DFT results

We ran r2SCAN on Pd12CuAu6 (space group R-3) and found that its average net Bader charge per Pd atom is 0.03 e, its average net Bader charge per Cu atom is 0.30 e and its average net Bader charge per Au atom is -0.10 e. When La2CuN2F2 (space group I4/mmm) is calculated with r2SCAN, the average net Bader charge per La atom is 2.04 e, the average net Bader charge per Cu atom is 0.67 e, the average net Bader charge per N atom is -1.53 e and the average net Bader charge per F atom is -0.85 e.